Computed values

We ran rev-vdW-DF2 on Nb in place of one Si atom 4.4 Å below the Si-terminated C54-TiSi2(111) surface (axes a < b < c) (remark: this method missed its lab check on pure metals; the clean surface is partly reconstructed) and found that its Nb_Si defect formation energy with chemical potentials from solid Nb and solid Si is 1.46 eV.
We ran BEEF-vdW on rescaled rev-vdW-DF2 geometries on Si-terminated tetragonal MoSi<sub>2</sub>(112) with one Mo atom 5.0 Å below the surface replaced by S (off-site relaxation of S) (remark: the same calculation in rev-vdW-DF2 missed its lab check on pure metals) and found that its E<sub>f</sub>(S_Mo) referenced to H<sub>2</sub>S(g) − H<sub>2</sub>(g) and solid Mo is 4.95 eV.
We ran RPBE on rescaled rev-vdW-DF2 geometries on Ru substituting for one Mo atom at a depth of 4.6 Å in Mo(100) (remark: the same calculation in rev-vdW-DF2 missed its lab check on pure metals) and found that its Ru_Mo defect formation energy with chemical potentials from solid Ru and solid Mo is 0.39 eV.
When Cl substituting for one Rh atom at a depth of 1.2 Å in Rh(110) (off-site relaxation of Cl) is calculated with RPBE on rescaled rev-vdW-DF2 geometries (remark: the same calculation in rev-vdW-DF2 missed its lab check on pure metals), the reaction energy for substituting Cl for Rh, consuming HCl(g) and yielding ½ H<sub>2</sub>(g) and Rh(s) is 0.30 eV and the ΔE<sub>seg</sub> (this site minus the equivalent site at 5.2 Å depth) is -3.53 eV.
We ran RPBE on rescaled rev-vdW-DF2 geometries on Mo substituting for one Ni atom at a depth of 0.1 Å in Ni/Si-terminated NiSi(010) (indexed with b < a < c) (remark: the same calculation in rev-vdW-DF2 missed its lab check on pure metals) and found that its substitution energy ΔE<sub>sub</sub> (Mo source: solid Mo, Ni sink: bulk ferromagnetic Ni) is 1.29 eV and its ΔE<sub>seg</sub> (this site minus the equivalent site at 5.0 Å depth) is -0.26 eV.
When substitutional Al at a lattice site 3.9 Å below the stepped Ru(10-15) surface is calculated with r2SCAN+rVV10 on rescaled rev-vdW-DF2 geometries (remark: the same calculation in rev-vdW-DF2 missed its lab check on pure metals), the Al_Ru defect formation energy with chemical potentials from solid Al and solid Ru is -0.81 eV.